Simulation summary

In experiments on VN (B1, Fm-3m), the formation enthalpy is -217.3 kJ/mol. DFT-LDA predicts that VN [I41md] (remark: doubtful: it includes the strain energy of another functional's geometry) has a heat of formation of -1.65 eV/atom. SevenNet-0 (machine-learned potential) gives CdHg2Zn2Te5 [R3m] a heat of formation of -0.36 eV/atom. r²SCAN gives La2IrRu2Ni [C2/m] a heat of formation of -0.39 eV/atom. DFT-LDA predicts that ZrTiCoNiGe2 [Pm] (remark: doubtful: it includes the strain energy of another functional's geometry) has a heat of formation of -0.76 eV/atom. HSE predicts that Mg2Cu4SiGeS6Se2 [Cm] has a heat of formation of -0.75 eV/atom. OFR2 predicts that TiCrCo10 [P1] (remark: doubtful: it includes the strain energy of another functional's geometry) has a heat of formation of 0.01 eV/atom. PET-OMat-S (machine-learned potential) gives NbMo3WAl [Cm] a heat of formation of -0.07 eV/atom. r²SCAN gives IrRuPtNiSi4 [Ima2] a heat of formation of -0.52 eV/atom. MS1 predicts that SrMgAu [Pnma] (remark: doubtful: it includes the strain energy of another functional's geometry) has a heat of formation of -0.64 eV/atom. SevenNet-l3i5 (machine-learned potential) gives Hf3GaO [Cmcm] a heat of formation of -1.27 eV/atom. MACE-MPA-0 (machine-learned potential) predicts that Ba3Ta4O12 [Im-3m] has a heat of formation of -3.09 eV/atom. SCAN+rVV10 gives MgMn2F6 [R-3] (remark: doubtful: it includes the strain energy of another functional's geometry) a heat of formation of -3.11 eV/atom.